Calculated properties

* bare Si(100), with buckled dimers (p(2×2)), surface Si atom (bonded to 3 Si, and to Ga of the adsorbate; 0.4 Å below the adsorbate-free surface's top heavy atom) beside intact adsorbed GaCl3, coverage 0.85 per nm²: r2SCAN+rVV10 (remark: partly dissociated, with a bond stretched by over 18%; at best metastable, as a reacted form is lower) shortest bond length Si-Si 2.34 Å, longest bond length Si-Si 2.41 Å, bond length Si-Ga (to the adsorbate) 2.40 Å